First-principles data

At the optPBE-vdW level, a neutral Na-on-Hf antisite in NaBiHf2O6 in C2/m (30-atom cell, from the pure elements) (remark: doubtful: it includes the strain energy of another functional's geometry) shows an energy of formation of 7.78 eV.